{"formula": "MgY2ScN", "sg": "P4/mmm", "xc": "PBEsol", "average volume per atom [A^3/atom]": 20.9}